r²SCAN+rVV10 gives a neutral Mo-site vacancy (VMo) (site 1 of 3) in TiMo$_3$S$_4$Se$_4$ [Pmm2] (supercell of 24 atoms) an electronic DOS in a window of about ±0.4 eV centered on the Fermi energy of 0.140 states/eV per atom. revPBE gives an O substitutional on N (ON) (next to 6 Hf) in Hf$_3$Zr$_2$N$_5$ [R$\bar{3}$m] (x_O = 20%) an electronic DOS in a window of about ±0.4 eV centered on the Fermi energy of 0.344 states/eV per atom. DFT (PBEsol) predicts that a neutral Mn-on-Zn antisite in MnZn [Pm-3m] (32-atom cell) has an electronic DOS in a window of about ±0.4 eV centered on the Fermi energy of 0.680 states/eV per atom, an electron spin polarization in an energy window around E$_F$ of -15.78 %, a total spin moment per cell of 45.89 μ_B and a maximum local spin moment of 2.828 μ_B. DFT (PBEsol) gives a W substitutional on Mo (WMo) (site 2 of 2) in NbMo$_2$TiN$_4$ [P2/m] (x_W = 12.5%) an electronic DOS in a window of about ±0.4 eV centered on the Fermi energy of 0.328 states/eV per atom. DFT (PBE) predicts that a neutral C-site vacancy (VC) (site 4 of 5) in Ta$_2$Nb$_2$TiC$_5$ [Cm] (supercell of 30 atoms) has an electronic DOS in a window of about ±0.4 eV centered on the Fermi energy of 0.327 states/eV per atom. PBE+D3(BJ) gives 3R-tantalum carbosulfide an electronic DOS in a window of about ±0.4 eV centered on the Fermi energy of 0.252 states/eV per atom. vdW-DF-C09 predicts that Ba$_3$N [P6$_3$/mcm] has an electronic DOS in a window of about ±0.4 eV centered on the Fermi energy of 0.628 states/eV per atom. DFT-LDA gives a Sb substitutional on Ge (SbGe) (next to 4 Ge) in SnGe$_3$ [R3m] (+0.5% (0001) biaxial strain ({111} of the parent cubic lattice), 1 out of 21 replaced) an electronic DOS in a window of about ±0.4 eV centered on the Fermi energy of 0.147 states/eV per atom. DFT (PBEsol) predicts that B2 nickel monoaluminide has an electronic DOS in a window of about ±0.4 eV centered on the Fermi energy of 0.430 states/eV per atom. DFT (r2SCAN) predicts that a neutral O-site vacancy (VO) (site 2 of 6) in NbZr$_3$O$_8$ [Pmm2] (supercell of 24 atoms) (remark: doubtful) has an electronic DOS in a window of about ±0.4 eV centered on the Fermi energy of 0.322 states/eV per atom. DFT-LDA predicts that ZrTa$_2$C$_3$ [P$\bar{3}$m1] has an electronic DOS in a window of about ±0.4 eV centered on the Fermi energy of 0.303 states/eV per atom. GFN1-xTB (tight binding) predicts that NbMoSe4 [P-6m2] (remark: doubtful: it relaxed to a cell whose proportions differ from the given one's by over 8%) has an electronic DOS in a window of about ±0.4 eV centered on the Fermi energy of 0.585 states/eV per atom. DFT (PBEsol) gives Ga$_{13}$C$_2$ [R$\bar{3}$m] (remark: doubtful) an electronic DOS in a window of about ±0.4 eV centered on the Fermi energy of 0.245 states/eV per atom. TPSS predicts that MoFeB [P-62m] has an electronic DOS in a window of about ±0.4 eV centered on the Fermi energy of 0.509 states/eV per atom, an electron spin polarization in an energy window around E$_F$ of 17.31 % and a maximum local spin moment of 1.166 μ_B. DFT (PBEsol) gives Pb substituting for Ti (site 1 of 2) in ZrTi3N4 [C2/m] (8.33% Pb) an electronic DOS in a window of about ±0.4 eV centered on the Fermi energy of 0.380 states/eV per atom. PBE+U predicts that HgMnO$_3$ [Pm$\bar{3}$m] (remark: doubtful) has an electronic DOS in a window of about ±0.4 eV centered on the Fermi energy of 0.446 states/eV per atom and an electron spin polarization in an energy window around E$_F$ of 54.97 %. AM05 gives a neutral Ti antisite on the Nb site (TiNb) in TiNbCN [P4/mmm] (supercell of 32 atoms) an electronic DOS in a window of about ±0.4 eV centered on the Fermi energy of 0.375 states/eV per atom. PBE+D3(BJ) gives an Y substitutional on Ta (YTa) in TaMoS$_4$ [P$\bar{6}$m2] (1/4 substitution) an electronic DOS in a window of about ±0.4 eV centered on the Fermi energy of 0.251 states/eV per atom. DFT (PBEsol) gives SrAl$_2$Si$_2$ [P$\bar{3}$m1] an electronic DOS in a window of about ±0.4 eV centered on the Fermi energy of 0.158 states/eV per atom. PBE+D3(BJ) predicts that a Pb substitutional on In (PbIn) (next to 3 P and 1 Sb) in In$_2$PSb [R3m] (1/14 substitution) (remark: doubtful) has an electronic DOS in a window of about ±0.4 eV centered on the Fermi energy of 0.148 states/eV per atom. DFT (r2SCAN) gives TiZrSi$_4$ [Pm] an electronic DOS in a window of about ±0.4 eV centered on the Fermi energy of 0.249 states/eV per atom. DFT (PBE) gives Ti4Si3Ge [Fmmm] an electronic DOS in a window of about ±0.4 eV centered on the Fermi energy of 0.640 states/eV per atom. DFT (PBEsol) predicts that Ge substituting for Al in fluorite-type Al2Cu [Fm-3m] (25% Ge) has an electronic DOS in a window of about ±0.4 eV centered on the Fermi energy of 0.268 states/eV per atom. DFT (r2SCAN) predicts that TiTaC [Imma] has an electronic DOS in a window of about ±0.4 eV centered on the Fermi energy of 0.573 states/eV per atom.